DFT results

one-shot HSE06 on r2SCAN+rVV10 orbitals and geometries predicts that a free-standing (111) film of 5 cation layers cut from polar orthorhombic (Pca21) HfO2 (polar axis c, in-plane lattice relaxed, with areas as cut, with 1 × (OH⁻ added on the positive face and H⁺ added on the negative face) per 45 Å² cell) (remark: not checked against measurements) has a surface energy (mean of both faces, relative to the crystal and free H2O at 0 K) of 0.92 J/m², an energy relative to the bulk monoclinic (P21/c) phase and free H2O at 0 K of 329.5 meV per cation, an energy of the crystal that it was cut from relative to the bulk monoclinic (P21/c) phase of 71.9 meV per cation and an energy change from the bare film (per pair of charges put on the faces, taking up H2O, negative if favorable) of -2.296 eV. LDA on r2SCAN+rVV10 geometries predicts that a freestanding (100)-oriented ZrO₂ thin film 6 cation layers thick, cut from the ferroelectric orthorhombic Pca2_1 phase (ε_biaxial = -3%, bare slab, polar axis ∥ [001]) (remark: not checked against measurements) has a surface energy (mean of both faces, relative to the equally strained crystal) of 1.81 J/m², an energy relative to the bulk monoclinic (P21/c) phase without strain of 524.9 meV per cation, an energy of the equally strained crystal that it was cut from relative to the bulk monoclinic (P21/c) phase without strain of 67.9 meV per cation and a magnitude of the difference between its faces' vacuum levels of 0.00 eV.